r2SCAN+SOC run on Y₂SiS (100) (I4₁/amd), 11.2 Å film finished: E_surf = 0.8 J m-2
r2SCAN+rVV10 run on GaNiRuV (100) (I-4m2), 5.7 Å film finished: workfunction = 4.7 eV